Calculated properties

According to SevenNet-0 (machine-learned potential), NiRuSi4 (P4/mmm) (remark: doubtful: the cell and its end members may not have kept one structure) has a mixing enthalpy with respect to Fm-3m NiSi2 and Fm-3m RuSi2 of -55.36 meV atom⁻¹.
According to r2SCAN, NiRu3Si8 (Pm-3m) (remark: doubtful: it includes the strain energy of another functional's geometry) has a mixing enthalpy with respect to Fm-3m NiSi2 and Fm-3m RuSi2 of -47.26 meV atom⁻¹.